First-principles data

According to r2SCAN, La3Fe6SiGe2 (C2/m) has an average nearest-neighbor distance around Si (CN = 6) of 2.394 angstrom and an average nearest-neighbor distance around Ge (CN = 6) of 2.445 angstrom.
At the r2SCAN level, HfSi2Ge3N8 (C2/m) shows an average nearest-neighbor distance around Si (CN = 6) of 1.937 angstrom and an average nearest-neighbor distance around Hf (CN = 6) of 2.101 angstrom.